Q: What does DFT-HSE06 give for the (11-20) surface of MgTi2C (R3m) (6.1 Å film)?
A: The density of states within about 0.2 eV of the Fermi level is 0.471 states/eV per atom.

Task: estimate the HISS result for the (100) face of tetragonal LaYBi (P4/nmm) (6.9-Å-thick slab).
Answer: density of states within about 0.2 eV of the Fermi level 1.024 states/eV per atom

Task: estimate the DFT-PBEsol result for TaNi5 (C2/m).
Answer: density of states within about 0.2 eV of the Fermi level 0.802 states/eV per atom

Q: What does DFT (LDA) give for the (001) face of tetragonal YCo4Sn2Ge4 (I-42m) (4.2-Å-thick slab)?
A: The density of states within about 0.2 eV of the Fermi level is 0.717 states/eV per atom.

Q: What does DFT-HSE06 give for a thin film exposing the (100) face of CuFeSb (~8 Å thick, outermost Cu replaced by Mn)?
A: The density of states within about 0.2 eV of the Fermi level is 0.289 states/eV per atom, the spin polarisation near the Fermi level is 43.25 % and the largest spin moment on one atom is 4.266 μB.

Task: estimate the DFT-r2SCAN result for tetragonal Pt8Al (I4/mmm).
Answer: density of states within about 0.2 eV of the Fermi level 0.855 states/eV per atom

Q: What does DFT-r2SCAN give for the (010) face of orthorhombic YWO4 (Cmmm) (10.3-Å-thick slab)?
A: The density of states within about 0.2 eV of the Fermi level is 0.443 states/eV per atom.

Q: What does SCAN+rVV10 give for the (100) face of tetragonal Y2Pt2In (P4/mbm) (3.8-Å-thick slab) (remark: doubtful)?
A: The density of states within about 0.2 eV of the Fermi level is 0.919 states/eV per atom.

Q: What does r2SCAN+SOC give for the (10-10) surface of HfMoAs (P-62m) (18.3 Å film)?
A: The density of states within about 0.2 eV of the Fermi level is 0.480 states/eV per atom.

Q: What does DFT-PBEsol give for orthorhombic TiNb2Si6 (C222)?
A: The density of states within about 0.2 eV of the Fermi level is 0.256 states/eV per atom, the shear modulus (Hill average) is 142.5 GPa, the Young's modulus (Hill average) is 336.9 GPa, the Poisson's ratio (Hill average) is 0.182, the longitudinal speed of sound in a polycrystal is 8.377 km/s and the transverse speed of sound in a polycrystal is 5.222 km/s.

Q: What does DFT-r2SCAN give for the (110) face of tetragonal Ir3InAl2 (P4/mmm) (10.5-Å-thick slab)?
A: The density of states within about 0.2 eV of the Fermi level is 0.425 states/eV per atom.

Task: estimate the DFT (LDA) result for the (001) face of tetragonal ZrIr4Sn6 (I-42m) (4.8-Å-thick slab).
Answer: density of states within about 0.2 eV of the Fermi level 0.613 states/eV per atom

Task: estimate the DFT-PBEsol result for the (001) surface of Ti2Co7 (Fmmm) (11.6 Å film).
Answer: density of states within about 0.2 eV of the Fermi level 1.283 states/eV per atom, spin polarisation near the Fermi level -45.70 % and largest spin moment on one atom 1.568 μB

Task: estimate the HSEsol result for the (110) face of tetragonal La5Cu4Zn (P4/mmm) (10.2-Å-thick slab).
Answer: density of states within about 0.2 eV of the Fermi level 0.821 states/eV per atom

Q: What does DFT-r2SCAN give for a thin film exposing the (10-10) face of Sr2Cu3Al6 (~13 Å thick, indexed on the ordered crystal's axes, outermost Cu replaced by Ag) (remark: doubtful)?
A: The density of states within about 0.2 eV of the Fermi level is 0.369 states/eV per atom.

Q: What does r2SCAN+D3(BJ)+SOC give for the (10-10) face of trigonal HgBi2 (P-3m1) (3.9-Å-thick slab)?
A: The density of states within about 0.2 eV of the Fermi level is 0.431 states/eV per atom.

Q: What does DFT-r2SCAN give for TaPd5Zn4 (P4/mmm)?
A: The density of states within about 0.2 eV of the Fermi level is 0.317 states/eV per atom.

Task: estimate the DFT (LDA) result for the (110) face of tetragonal Ag7Cu3 (P4mm) (8.0-Å-thick slab) (remark: doubtful).
Answer: density of states within about 0.2 eV of the Fermi level 0.258 states/eV per atom

Task: estimate the DFT-HSE06 result for the (11-20) face of rhombohedral ordered SrMg0.5Zn0.5 (R3m) (4.7-Å-thick slab).
Answer: density of states within about 0.2 eV of the Fermi level 0.873 states/eV per atom

Task: estimate the DFT-PBEsol result for rhombohedral PtPdNi2 (R-3m).
Answer: density of states within about 0.2 eV of the Fermi level 1.515 states/eV per atom, mean Fermi velocity 2.938 10⁵ m/s, spin polarisation near the Fermi level -71.04 %, shear modulus (Hill average) 96.06 GPa, Young's modulus (Hill average) 253.0 GPa and elastic constant C11 376.8 GPa

Q: What does HSE12s give for the (11-20) face of rhombohedral Fe2PtNi (R-3m) (6.5-Å-thick slab)?
A: The density of states within about 0.2 eV of the Fermi level is 0.160 states/eV per atom, the spin polarisation near the Fermi level is 20.34 % and the largest spin moment on one atom is 3.519 μB.

Task: estimate the WC result for WIr (P4/mmm).
Answer: density of states within about 0.2 eV of the Fermi level 0.439 states/eV per atom and mean Fermi velocity 7.919 10⁵ m/s

Q: What does DFT-r2SCAN give for Sc2Ti2CBi2 (I4/mmm)?
A: The density of states within about 0.2 eV of the Fermi level is 0.727 states/eV per atom.

Task: estimate the DFT-HSE06 result for the (100) surface of In2Te (C2/m) (12.9 Å film).
Answer: density of states within about 0.2 eV of the Fermi level 0.256 states/eV per atom

Task: estimate the DFT-HSE06 result for the (110) face of tetragonal Mg3HfAu4 (P4/mmm) (11.4-Å-thick slab).
Answer: density of states within about 0.2 eV of the Fermi level 0.386 states/eV per atom

Q: What does optPBE-vdW give for a thin film exposing the (11-20) face of In2CoNiSb2 (thickness ≈ 9 Å, indexed as {110} in the underlying cubic cell, Au substituted for the outermost Co)?
A: The density of states within about 0.2 eV of the Fermi level is 0.358 states/eV per atom.

Q: What does r2SCAN+SOC give for Ta8V (I4/mmm)?
A: The density of states within about 0.2 eV of the Fermi level is 1.381 states/eV per atom.

Task: estimate the HISS result for the (110) face of tetragonal V2MoRu3 (P4/mmm) (8.2-Å-thick slab).
Answer: density of states within about 0.2 eV of the Fermi level 0.510 states/eV per atom

Task: estimate the SCAN+rVV10 result for orthorhombic NiAuSn2 (Pmmn).
Answer: density of states within about 0.2 eV of the Fermi level 0.408 states/eV per atom

Q: What does DFT-PBEsol give for hexagonal Fe3In (P63/mmc)?
A: The density of states within about 0.2 eV of the Fermi level is 0.605 states/eV per atom, the spin polarisation near the Fermi level is -38.21 % and the largest spin moment on one atom is 2.248 μB.

Q: What does DFT-PBEsol give for cubic BaCd (Pm-3m)?
A: The density of states within about 0.2 eV of the Fermi level is 0.711 states/eV per atom and the mean Fermi velocity is 6.299 10⁵ m/s.

Q: What does DFT-PBEsol give for the (101) surface of Co2TlSe2 (I4/mmm) (7.3 Å film)?
A: The density of states within about 0.2 eV of the Fermi level is 0.607 states/eV per atom and the largest spin moment on one atom is 0.000 μB.